Computed values

Q: What does DFT (LDA) give for Al2In2NSb3 (Amm2)?
A: The volume is 26.6 A^3/atom.

Q: What does optB88-vdW give for Al2CuAgTe4 (I-4) (+2% (100) biaxial strain)?
A: The calculated E_gap is 0.92 eV.